Calculated properties

PtSnS4 (space group C2/m); r2SCAN+rVV10; electron effective mass parallel to the layers 0.58 m_0; density of states effective mass for electrons 2.3 m_0; Nc at 300 K 8.9e+19 cm⁻³; spacing of the two lowest CBs 0.63 eV; mh* 0.79 m_0; in-plane hole mass 1.1 m_0
Ba4PtTi2O10 (space group Cmce); r²SCAN; ΔE(VB1–VB2) 0.00 eV
Ti3Fe2Ni (space group P4/mmm); r²SCAN; ε2^inter(3 eV) 21; ε2^inter(5 eV) 12
ordered Hf0.5Zr0.5Ag3 (space group Pmm2); r²SCAN (remark: metallic, and in good metals electrons carry most of the heat); ratio of bulk modulus to shear modulus 3.16; speed of sound (longitudinal) 4.08 km/s; shear wave velocity 1.93 km/s; average sound velocity 2.17 km/s; Debye characteristic temperature 246 K; amorphous limit of the lattice thermal conductivity 0.64 W/m-K